At the DFT (r2SCAN) level, PdPtGeSi [Pm, No. 6] shows a cell volume per atom of 15.6 Å3/atom.